Formula  Case  Functional  Remark  NQCC C_Q for ¹⁷O [MHz]
low-density a-InGaZnO4 (ρ = 5.53 g/cm³)  O atom (bonded to 1 In, 1 Ga and 2 Zn; to 1 In, 1 Ga and 1 Zn without the defect; 3.94 Å from the defect) at interstitial H (charge +1; as a hydroxyl; nearest metals Zn at 2.5 Å, In at 2.6 Å, Zn at 2.6 Å, Ga at 2.7 Å and Zn at 2.9 Å)  LAK on r2SCAN geometries  such values missed their lab check; a learned potential made the glass; the structure isn't a minimum in HSE06; includes a lasting rearrangement of the glass  3.94